Ba2Mg4Sn3Bi (space group P-4m2, no. 115), neutral vacant Mg site (VMg) (site 2 of 3), 30-atom cell, from the pure elements
functional: DFT-r2SCAN
defect formation energy: 1.90 eV